| crystal | case | functional | remark | result |
|---|---|---|---|---|
| hydrogenated amorphous SiC with 42 atomic percent hydrogen (simulated as Si40C44H60) | reaction Si-Si + HCl → Si-Cl + H-Si of one molecule with one Si-Si bond, at one 2.49 Å bond picked for a low product, with the attacked Si bonded to 1 H, 2 C and 1 Si, and the leaving Si to 3 C and 1 Si at angles of 98°, 107° and 135° to the bond, at the transition state | r2SCAN+rVV10 | the glass is a bond-switching model; the highest of 3 saddles | imaginary wavenumber with the rest of the glass held still 680 cm-1; distance from the attacked Si to the leaving Si 3.19 Å; distance from the attacked Si to the molecule's Cl 3.25 Å; distance from the molecule's Cl to the transferred H 1.54 Å; distance from the leaving Si to the transferred H 3.14 Å |
| a-SiCN:H with 39 at.% H (modeled as Si36N22C28H54) | reaction Si-N + NH3 → Si-NH2 + H-N of one molecule with one Si-N bond, at one 1.77 Å bond picked for a low transition state, with the attacked Si bonded to 2 N and 2 C, and the leaving N to 1 H and 2 Si at angles of 116° and 118° to the bond, at the transition state | r2SCAN+rVV10 | the glass is a bond-switching model | imaginary wavenumber with the rest of the glass held still 1265 cm-1; distance from the attacked Si to the leaving N 2.01 Å; distance from the attacked Si to the molecule's N 1.93 Å; distance from the molecule's N to the transferred H 1.30 Å; distance from the leaving N to the transferred H 1.28 Å |
| porous organosilicate glass (SiCOH) with two methyl groups to three Si (modelled as Si27C18O45H54) | reaction Si-CH3 + HF → Si-F + CH4 of one molecule with one Si-CH3 bond, at one 1.84 Å bond picked as typical, with the attacked Si bonded to 3 O and 1 C, and the leaving C to 3 H and 1 Si at angles of 111°, 111° and 111° to the bond, at the transition state | r2SCAN+rVV10 | the glass is a bond-switching model | imaginary wavenumber with the rest of the glass held still 607 cm-1; distance from the attacked Si to the leaving C 2.10 Å; distance from the attacked Si to the molecule's F 2.03 Å; distance from the molecule's F to the transferred H 1.27 Å; distance from the leaving C to the transferred H 1.27 Å |
| methyl-terminated OSG (SiCOH) with Me/Si = 1.0 (Si22C22O33H66 cell) | reaction Si-CH3 + H2O → Si-OH + CH4 of one molecule with one Si-CH3 bond, at one 1.83 Å bond picked for a low product, with the attacked Si bonded to 3 O and 1 C, and the leaving C to 3 H and 1 Si at angles of 108°, 111° and 113° to the bond, at the transition state | r2SCAN+rVV10 | the glass is a bond-switching model | imaginary wavenumber with the rest of the glass held still 1094 cm-1; distance from the attacked Si to the leaving C 2.14 Å; distance from the attacked Si to the molecule's O 1.85 Å; distance from the molecule's O to the transferred H 1.25 Å; distance from the leaving C to the transferred H 1.34 Å |
| amorphous carbon-doped silicon oxide (SiCOH) with a methyl/Si molar ratio of one third (represented by Si30C10O55H30) | reaction Si-CH3 + HCl → Si-Cl + CH4 of one molecule with one Si-CH3 bond, at one 1.84 Å bond picked as typical, with the attacked Si bonded to 3 O and 1 C, and the leaving C to 3 H and 1 Si at angles of 107°, 113° and 114° to the bond, at the transition state | r2SCAN+rVV10 | the glass is a bond-switching model | imaginary wavenumber with the rest of the glass held still 240 cm-1; distance from the attacked Si to the leaving C 2.15 Å; distance from the attacked Si to the molecule's Cl 2.59 Å; distance from the molecule's Cl to the transferred H 1.89 Å; distance from the leaving C to the transferred H 1.17 Å |
| SiOCN glass (H atomic fraction 11%, model stoichiometry Si40O40N18C10H14) | reaction Si-O + H2O → Si-OH + H-O of one molecule with one Si-O bond, at one 1.66 Å bond picked as typical, with the attacked Si bonded to 2 O, 1 N and 1 C, and the leaving O to 2 Si at an angle of 120° to the bond, at the transition state | r2SCAN+rVV10 | the glass is a bond-switching model; the attacked bond doesn't fully break | imaginary wavenumber with the rest of the glass held still 950 cm-1; distance from the attacked Si to the leaving O 1.83 Å; distance from the attacked Si to the molecule's O 1.79 Å; distance from the molecule's O to the transferred H 1.33 Å; distance from the leaving O to the transferred H 1.13 Å |
| a-SiO2 | reaction Si-O + HF → Si-F + H-O of one molecule with one Si-O bond, at one 1.65 Å bond picked for a low product, with the attacked Si bonded to 4 O, and the leaving O to 2 Si at an angle of 157° to the bond, at the transition state | r2SCAN+rVV10 | a learned potential made the glass | imaginary wavenumber with the rest of the glass held still 356 cm-1; distance from the attacked Si to the leaving O 1.84 Å; distance from the attacked Si to the molecule's F 1.99 Å; distance from the molecule's F to the transferred H 1.09 Å; distance from the leaving O to the transferred H 1.28 Å |